Crystal & Symmetry & Case & Functional & Nearest-neighbour Mo–F distance, charge state 0 [Å] & Δr(Mo) from the lattice site, q = 0 [Å] & Nearest-neighbour Mo–F distance, charge state -1 [Å] & Δr(Mo) from the lattice site, q = -1 [Å] \\
\hline
alpha-AlF3 & R-3c & Mo on Al's site & HSE06 hybrid DFT & 2.01 & 0.00 & 2.07 & 0.01 \\